First-principles data

MnVCS [P3m1], N substitutional on C (N(C)) (next to 6 V), 25% N by DFT (PBE) → D(E) averaged from about 0.4 eV below to about 0.4 eV above EF 0.684 states/eV per atom, spin polarization near the Fermi level 0.85 %, net magnetic moment of the simulation cell (spin only) 7.964 μB, maximum atom-resolved spin moment 2.298 μB